Task: estimate the r2SCAN result for SrTlO6I (#149).
Answer: elastic constant C33 87.02 GPa, elastic constant C44 36.11 GPa, polycrystalline Poisson's ratio ν (Hill average) 0.317, isotropic aggregate VP 4.625 km/s, polycrystalline transverse sound velocity 2.395 km/s and Debye temperature from elastic constants 321.3 K